Relaxed structures from a DFT study of an O vacancy near the interface of amorphous SiO2 on β-Ga2O3(010)

They can include metastable forms and reference structures, such as a clean host or a free molecule. Learned potentials proposed many of the starting structures, and made any amorphous part.

A periodic cell (Ga128O351Si80), relaxed in HSE06:
559
Lattice="9.5114 11.2917 0 -14.9839 11.2917 0 0 0 24.9266" pbc="T T T"
O 1.213 3.109 0.11
O -1.509 14.401 0.133
O -3.498 5.138 0.342
O -6.228 16.434 0.35
O -2.308 2.737 0.434
Ga -5.518 5.117 0.528
Ga -2.477 6.744 0.479
O -4.613 10.514 0.537
O 7.623 10.502 0.512
O -5.037 14.033 0.458
Ga -8.25 16.398 0.531
Ga -5.192 18.029 0.47
Ga 0.214 4.543 0.572
Ga -2.507 15.836 0.592
Ga -10.869 12.203 0.682
Ga 1.374 12.205 0.684
O -7.639 7.049 0.793
O 4.604 7.035 0.781
O -3.842 8.082 0.782
O -8.243 9.624 0.815
O 4.005 9.619 0.782
O -8.864 12.652 0.834
O 3.387 12.65 0.832
O -9.712 15.458 0.786
O 2.518 15.491 0.774
O -6.566 19.366 0.764
O 1.124 6.096 0.893
O -1.597 17.391 0.899
O 0.478 8.782 0.973
Ga -6.661 10.394 1.001
Ga 5.586 10.39 0.982
Ga -14.402 11.236 1.009
Ga -2.165 11.233 1.028
O -12.763 11.966 1.024
O -0.523 11.952 1.022
O -2.22 20.072 0.969
Ga 2.883 6.418 1.213
Ga 0.16 17.709 1.227
O -4.233 18.107 2.046
O -1.517 6.806 2.054
O -0.724 4.131 2.17
Ga 0.407 7.447 2.209
Ga -9.328 9.553 2.236
Ga 2.912 9.559 2.201
O -2.24 9.801 2.202
O -3.447 15.432 2.186
Ga -2.316 18.746 2.211
O -4.97 21.097 2.185
O 0.01 1.191 2.316
O -5.314 5.913 2.278
O 6.353 8.941 2.343
O -2.729 12.482 2.329
O 1.044 13.428 2.325
Ga -10.517 15.125 2.307
Ga 1.727 15.126 2.299
O -8.056 17.195 2.279
Ga -2.498 3.41 2.391
Ga -6.577 7.227 2.406
Ga 5.665 7.224 2.395
O -5.9 8.951 2.374
O -10.452 10.958 2.365
O 1.799 10.968 2.367
Ga -7.886 12.839 2.415
Ga 4.363 12.836 2.415
O -11.198 13.42 2.375
O -7.128 14.519 2.396
O 5.104 14.525 2.382
Ga -5.215 14.696 2.41
O 3.17 5.141 2.496
O -9.808 7.727 2.506
O 2.428 7.729 2.487
Ga -3.974 9.09 2.501
O -6.618 11.499 2.517
O 5.636 11.499 2.495
Ga -13.089 13.061 2.481
Ga -0.836 13.061 2.476
O 0.443 16.443 2.517
Ga -6.706 20.372 2.476
Ga 0.27 4.299 3.74
O -3.01 4.822 3.746
Ga -2.371 6.567 3.707
Ga -1.077 9.934 3.713
O -5.722 16.116 3.743
Ga -5.09 17.861 3.697
Ga -3.818 21.23 3.703
Ga -1.01 0.897 3.784
O -2.224 2.265 3.828
Ga -5.011 4.585 3.754
O 0.869 6.047 3.832
O 0.016 8.484 3.784
O 3.998 9.625 3.788
O -8.277 9.65 3.846
Ga -3.709 12.189 3.822
O -1.21 14.269 3.84
Ga -2.451 15.603 3.753
Ga -7.732 15.871 3.756
O -1.856 17.353 3.845
O -6.358 19.184 3.842
O -2.703 19.795 3.781
O 1.529 2.974 3.85
O 4.729 6.93 3.92
O -7.51 6.95 3.935
O -3.637 7.895 3.865
Ga 5.8 10.23 3.928
O 7.831 10.444 3.86
O -4.411 10.451 3.892
O -12.703 11.692 3.895
O -0.457 11.68 3.892
Ga -10.673 11.972 3.893
Ga 1.575 11.978 3.911
O -8.86 12.608 3.936
O 3.392 12.599 3.933
O -4.928 13.557 3.851
O -9.558 15.287 3.89
O 2.69 15.295 3.881
Ga 2.873 6.308 4.001
Ga -6.457 10.228 3.951
Ga 0.149 17.625 4.018
O -0.045 1.087 5.344
O -0.705 4.041 5.282
O -1.463 6.716 5.301
Ga 0.365 7.338 5.342
Ga 3.038 9.334 5.304
O -2.047 9.718 5.31
Ga -0.883 13.025 5.347
O 1.011 13.303 5.26
O -3.4 15.33 5.31
O -7.953 16.991 5.338
O -4.182 18.012 5.293
Ga -2.358 18.642 5.344
O -4.783 21.004 5.294
Ga -2.54 3.432 5.355
O 3.157 5.096 5.449
O -5.234 5.699 5.352
Ga 5.792 7.048 5.424
Ga -6.463 7.054 5.448
O -9.89 7.63 5.415
O 2.356 7.601 5.394
O -5.889 8.843 5.391
O 6.369 8.831 5.35
Ga -3.887 9.106 5.394
Ga -9.261 9.391 5.364
O -10.502 10.74 5.404
O 1.776 10.67 5.353
O -2.72 12.381 5.375
Ga -7.844 12.743 5.45
Ga -13.197 12.996 5.351
O -11.216 13.273 5.382
O -7.207 14.48 5.358
O 5.006 14.467 5.374
Ga -5.24 14.73 5.368
Ga -10.577 15.037 5.419
Ga 1.665 15.021 5.41
Ga -6.62 20.388 5.372
O -6.642 11.359 5.468
O 5.588 11.359 5.451
Ga 4.359 12.725 5.474
O 0.435 16.404 5.46
O -2.275 2.19 6.812
O 1.536 2.866 6.832
Ga 0.319 4.231 6.794
O -3.03 4.712 6.822
Ga -2.469 6.485 6.832
O -3.651 7.891 6.846
O -4.976 13.48 6.824
Ga -2.367 15.5 6.819
O -5.742 16.009 6.818
Ga -5.191 17.785 6.821
O -6.391 19.173 6.823
Ga -3.789 21.154 6.846
Ga -1.048 0.846 6.858
Ga -5.039 4.472 6.859
O 0.896 5.984 6.877
O 4.797 6.821 6.943
O 0.11 8.458 6.898
O -8.287 9.549 6.924
O 3.995 9.491 6.869
Ga -1.073 9.849 6.866
Ga -6.434 10.122 6.923
Ga 5.803 10.11 6.895
O -4.393 10.401 6.898
O 7.833 10.388 6.871
O -12.689 11.639 6.895
Ga -10.714 11.9 6.926
Ga -3.735 12.146 6.883
O -8.896 12.485 6.935
O -1.134 14.133 6.875
Ga -7.749 15.773 6.854
O -1.817 17.267 6.899
O -2.617 19.752 6.901
Ga 2.92 6.274 6.967
O -7.46 6.849 6.973
O -0.305 11.571 6.991
O 3.288 12.443 6.963
O -9.597 15.193 6.972
O 2.625 15.178 6.985
Ga 0.192 17.541 6.991
Ga 1.654 11.41 7.099
Ga -2.508 3.312 8.314
O -0.677 3.946 8.303
Ga 2.792 9.46 8.344
Ga -0.86 12.933 8.34
Ga -13.209 12.958 8.292
O 4.983 14.343 8.338
O -7.231 14.361 8.322
Ga -5.227 14.616 8.317
O -3.39 15.228 8.312
Ga -6.648 20.359 8.326
O -0.023 0.967 8.381
O -5.156 5.658 8.384
O -1.494 6.626 8.394
Ga 0.364 7.217 8.42
O -9.898 7.572 8.428
O 2.341 7.593 8.397
O -5.917 8.807 8.409
O 6.328 8.801 8.379
Ga -3.907 9.071 8.353
O -2.049 9.626 8.415
O -6.681 11.32 8.432
O 5.544 11.32 8.412
O -2.689 12.252 8.4
O -7.882 16.955 8.377
O -4.225 17.909 8.387
Ga -2.379 18.509 8.424
O -4.794 20.91 8.375
O 3.152 5.078 8.457
Ga -6.423 6.991 8.513
Ga 5.821 6.989 8.484
Ga -9.3 9.34 8.456
O -10.521 10.719 8.486
Ga 4.275 12.639 8.501
Ga -7.934 12.654 8.486
O -11.231 13.268 8.466
O 0.421 16.35 8.487
Ga 1.708 15.034 8.629
Ga -10.543 15.06 8.598
O 1.052 13.236 8.685
O -2.93 4.549 9.741
O -5.659 15.841 9.749
O -6.471 19.076 9.738
O -2.153 2.082 9.821
O 1.429 2.741 9.808
Ga 0.284 4.164 9.83
O -3.732 7.786 9.765
Ga 5.743 10.089 9.816
O -4.863 13.374 9.823
Ga -4.881 4.348 9.87
O 0.894 5.884 9.92
Ga 2.9 6.311 9.943
Ga -2.538 6.37 9.884
O 3.858 9.619 9.882
Ga -6.46 10.125 9.868
O -4.427 10.346 9.876
O 7.8 10.332 9.863
Ga -3.698 12.014 9.925
Ga 8.517 12.007 9.93
O -1.316 14.028 9.853
Ga -2.46 15.457 9.853
Ga -7.619 15.642 9.865
O -1.842 17.172 9.933
Ga -5.277 17.666 9.878
Ga -3.825 20.982 9.937
O -7.459 6.857 10.007
O 4.794 6.881 9.983
O -0.038 8.22 10.008
O -8.311 9.585 9.981
Ga -1.062 9.691 9.968
O -0.373 11.449 10.023
O -12.72 11.461 9.967
Ga -10.794 11.968 9.969
O -8.974 12.48 10.004
Ga 0.152 17.572 9.983
O -2.806 19.503 10.011
O 3.26 12.419 10.065
O -9.463 15.398 10.063
O 2.793 15.387 10.091
Ga 1.439 12.126 10.288
O -7.127 14.362 11.207
O 5.134 14.368 11.212
Ga -2.509 3.181 11.286
O 3.482 5.062 11.319
O -9.878 7.547 11.328
O 2.384 7.553 11.311
Ga -4.124 8.74 11.3
Ga -13.232 12.905 11.261
Ga -1.042 12.985 11.348
Ga -5.266 14.454 11.291
Ga -6.88 20.041 11.262
O -0.649 3.81 11.414
Ga -6.934 5.708 11.366
O -5.001 5.696 11.392
O -2.337 9.567 11.398
O -11.395 13.155 11.397
O -3.414 15.126 11.433
O 0.747 16.337 11.358
Ga -9.679 17.031 11.351
O -7.746 16.988 11.386
O -5.092 20.864 11.376
O 6.261 9.118 11.451
O -5.938 9.163 11.511
Ga 3.044 9.221 11.505
O -6.846 11.406 11.491
O 5.428 11.39 11.466
O 0.043 0.803 11.585
Ga 0.6 7.136 11.633
Ga -9.187 9.197 11.586
O -2.679 12.086 11.607
Ga -8.019 12.837 11.559
Ga 4.295 12.832 11.589
O 0.775 13.204 11.647
Ga -2.17 18.467 11.632
O -2.391 6.152 11.688
O -5.137 17.473 11.683
O -10.636 10.374 11.816
O 1.609 10.44 11.802
Ga -11.553 14.803 12.158
Ga 0.617 14.887 12.344
O 1.63 3.147 12.532
Si -3.823 6.23 12.471
Si 5.546 10.137 12.538
Si -2.256 10.741 12.51
Si -6.571 17.54 12.463
Si -4.999 22.043 12.484
Si -6.694 10.172 12.58
O -1.181 14.498 12.617
O -0.013 8.509 12.684
O -2.811 19.805 12.702
Si 0.289 4.115 12.767
O 0.584 5.664 12.759
O -4.106 7.759 12.825
Si -2.525 15.475 12.803
O -2.193 17.01 12.775
O -6.875 19.071 12.799
O -2.447 2.313 12.885
O 4.121 9.559 12.921
O -12.969 11.074 12.853
O -0.724 11.052 12.903
O -5.171 13.588 12.889
O -8.093 9.545 12.982
Si -11.72 9.953 12.976
Si 0.546 9.959 12.983
O -9.098 12.846 12.981
O 3.186 12.876 12.988
O -7.134 6.239 13.126
O 5.089 6.245 13.113
O -3.228 10.424 13.711
O -10.43 15.041 13.716
O -5.945 21.718 13.704
O -3.731 5.295 13.778
O 6.436 10.594 13.778
O -5.821 10.661 13.821
O 1.855 15.062 13.8
O -6.459 16.609 13.775
O -0.395 3.448 14.062
O -3.214 14.833 14.105
Si 3.005 13.846 14.215
Si -9.277 13.85 14.179
Si -1.734 2.552 14.291
Si 4.525 5.392 14.311
Si -4.501 13.859 14.309
Si 1.842 16.717 14.362
O -11.218 9.994 14.512
O 1.063 9.994 14.51
O -7.942 14.629 14.517
Si 7.772 10.855 14.636
O 4.341 14.603 14.601
Si -4.47 10.886 14.661
O 2.982 5.558 14.791
O 0.283 16.852 14.812
Si -3.943 4.277 15.001
O -4.177 12.428 15.015
O 8.03 12.4 14.998
Si -6.724 15.574 14.976
O -2.651 3.396 15.31
O -5.465 14.656 15.319
O -9.89 13.122 15.454
O 2.373 13.082 15.459
O -6.695 5.519 15.611
O 1.276 7.506 15.599
O -9.496 16.731 15.575
O -1.455 18.794 15.592
Si -11.017 9.12 15.853
Si 1.232 9.121 15.86
O 7.66 9.929 15.934
O -4.575 9.952 15.954
Si 2.318 6.34 16.062
Si -0.418 17.63 16.071
O -4.281 5.022 16.383
O -7.08 16.303 16.361
O -7.983 18.713 16.398
O -5.144 7.444 16.509
O -7.088 9.213 16.515
O -9.605 9.562 16.494
O 2.633 9.565 16.522
O 5.151 9.266 16.586
Si -5.575 5.918 16.703
O 3.577 7.119 16.734
Si -8.387 17.19 16.654
O -8.678 7.109 16.754
Si 6.714 8.946 16.791
Si -5.526 8.97 16.809
O -12.129 9.478 16.969
O 0.104 9.484 16.959
Si -10.337 13.302 16.98
Si 1.92 13.291 16.982
O 1.634 5.273 17.098
O -11.852 12.763 17.064
O 0.392 12.786 17.056
O -1.111 16.564 17.101
Si -8.45 8.664 17.157
Si 3.79 8.666 17.181
O -10.277 14.858 17.424
O 2.017 14.852 17.41
O -9.38 12.477 17.985
O 2.853 12.454 17.998
O -6.099 5.588 18.2
O -8.891 16.902 18.168
O 0.822 1.863 18.293
O -1.914 13.167 18.3
O -1.704 2.109 18.37
O 6.965 9.096 18.358
O -5.38 9.215 18.375
O -4.436 13.416 18.383
O 8.801 10.942 18.454
O -3.444 10.957 18.498
Si -12.641 12.676 18.469
Si -0.393 12.685 18.463
O -6.983 13.296 18.534
O 5.257 13.269 18.527
Si 1.098 5.458 18.641
Si -12.278 9.672 18.571
Si -0.049 9.674 18.563
O -0.51 5.363 18.733
Si -9.706 15.631 18.742
Si 2.571 15.614 18.746
Si -1.626 16.764 18.651
O 3.683 8.634 18.799
O -8.543 8.661 18.777
O -3.234 16.684 18.761
Si -0.497 1.192 18.905
Si -3.229 12.504 18.927
O 1.594 6.948 18.967
O -1.215 8.668 19.007
O -12.709 11.162 18.969
O -0.46 11.17 18.956
O -1.109 18.25 18.963
O -3.921 19.944 19.018
Si -2.962 2.647 19.219
Si -8.443 13.042 19.182
Si 3.802 13.013 19.187
Si -5.692 13.963 19.229
O -2.836 4.25 19.321
O -5.557 15.565 19.333
O -10.928 9.438 19.424
O 1.295 9.425 19.423
Si -4.423 9.993 19.376
Si 7.849 9.967 19.35
O -11.872 13.615 19.523
O 0.384 13.619 19.515
Si -9.877 8.227 19.6
Si 2.339 8.211 19.61
O -8.879 14.548 19.612
O 3.37 14.518 19.625
O -10.88 16.092 19.739
O 1.386 16.086 19.725
O 1.618 4.428 19.785
Si -1.678 5.246 19.849
O -1.103 15.731 19.791
Si -4.404 16.559 19.873
O -2.415 6.643 20.086
O -5.148 17.953 20.119
Si -2.156 8.212 20.218
O -3.586 8.916 20.203
Si -4.86 19.518 20.24
O -6.272 20.256 20.241
Si 2.995 3.744 20.3
O 6.926 10.835 20.346
Si 0.273 15.037 20.297
O -5.303 10.855 20.41
O -8.52 12.028 20.422
O 3.729 11.996 20.424
O -0.558 1.148 20.539
O -3.287 12.481 20.562
O 6.566 13.4 20.746
O -5.681 13.426 20.756
O 2.641 7.839 21.133
O -9.565 7.854 21.121
Si 7.466 12.129 21.185
Si -4.772 12.17 21.215
O -0.996 4.84 21.275
O -3.723 16.148 21.299
O -1.472 8.616 21.619
O -4.159 19.92 21.633
Si -9.223 11.691 21.847
Si 3.019 11.671 21.849
O -10.737 12.234 21.833
O 1.505 12.22 21.827
O -11.772 14.695 21.865
O 0.492 14.691 21.859
O -9.009 10.126 22.167
O 3.229 10.106 22.174
Si -9.37 8.599 22.535
Si 2.867 8.581 22.544
Si -1.139 4.214 22.741
O 7.365 11.867 22.724
O -0.257 2.866 22.829
O -4.879 11.926 22.754
Si -11.551 13.304 22.767
Si 0.704 13.299 22.763
Si -3.864 15.516 22.763
O -2.721 3.844 22.94
O -2.969 14.179 22.85
O -8.433 12.523 22.979
O 3.808 12.512 22.973
O -13.072 12.739 22.961
O -0.819 12.744 22.969
O -5.444 15.135 22.957
O 4.096 7.732 23.226
O -8.149 7.757 23.239
Si -1.884 8.724 23.16
Si -4.603 20.021 23.166
O -10.707 8.446 23.43
O -3.421 9.32 23.367
O -6.146 20.603 23.355
O 1.544 8.429 23.457
Si 0.762 2.112 23.838
O -1.919 7.279 23.821
O -4.633 18.571 23.815
O -0.843 9.704 23.902
Si -1.96 13.408 23.857
O -3.58 21.005 23.931
O -5.865 6.28 24.049
O -8.609 17.543 24.042
O -0.834 5.02 24.106
O -3.574 16.314 24.141
Si -6.941 7.442 24.231
Si 5.307 7.421 24.218
O -10.915 13.501 24.205
O 1.348 13.495 24.195
O -6.011 8.819 24.302
O 6.244 8.791 24.273
Si -3.237 3.741 24.441
Si -7.956 12.877 24.433
Si 4.284 12.875 24.425
O -7.47 14.449 24.404
O 4.765 14.449 24.389
O -0.147 0.888 24.507
Si -11.532 9.441 24.461
Si 0.702 9.436 24.464
O -10.697 10.781 24.474
O 1.542 10.773 24.483
O -2.877 12.188 24.522
Ga -4.772 12.266 24.489
Ga 7.468 12.253 24.454
Si -5.961 15.035 24.457
Si -4.435 9.117 24.578
Si -7.169 20.395 24.558
O -6.635 11.958 24.788
O 5.61 11.957 24.768
